First-principles data

CSi [No. 216], under [110] uniaxial compressive stress
functional: r2SCAN
true compressive stress (at 0.8% compressive strain): 4.01 GPa
true compressive stress (at 2% compressive strain): 10.4 GPa
true compressive stress (at 4% compressive strain): 21.9 GPa
true compressive stress (at 6% compressive strain): 34.7 GPa
true compressive stress (at 8% compressive strain): 48.9 GPa
true compressive stress (at 10% compressive strain): 64.6 GPa

AsIn [No. 216], under [100] uniaxial compressive stress
functional: RPBE
true compressive stress (at 24% compressive strain): 5.11 GPa
true compressive stress (at 26% compressive strain): 5.06 GPa
true compressive stress (at 28% compressive strain): 4.95 GPa

AlTi [No. 123], L1₀, compressive loading along [110], remaining stress components relaxed to zero
functional: r2SCAN
remark: past the first instability in r2SCAN
true compressive stress (at 26% compressive strain): 114.9 GPa
true compressive stress (at 28% compressive strain): 138.6 GPa
true compressive stress (at 30% compressive strain): 170.2 GPa

GeTe [No. 160], polar rhombohedral structure, in compression along [10-10], other stresses relaxed
functional: PBEsol
remark: past the first instability in r2SCAN
true compressive stress (at 10% compressive strain): 5.99 GPa
true compressive stress (at 12% compressive strain): 6.33 GPa
true compressive stress (at 13% compressive strain): 6.40 GPa
true compressive stress (at 14% compressive strain): 6.47 GPa
true compressive stress (at 16% compressive strain): 6.73 GPa
true compressive stress (at 18% compressive strain): 7.12 GPa

Al3Ta [No. 139], D0₂₂ lattice compressed along [110] under uniaxial stress, transverse and shear stresses relaxed
functional: RPBE
remark: past the first instability in r2SCAN
true compressive stress (at 14% compressive strain): 75.1 GPa
true compressive stress (at 16% compressive strain): 94.3 GPa
true compressive stress (at 18% compressive strain): 116.6 GPa
true compressive stress (at 20% compressive strain): 142.5 GPa
true compressive stress (at 22% compressive strain): 172.5 GPa
true compressive stress (at 24% compressive strain): 206.4 GPa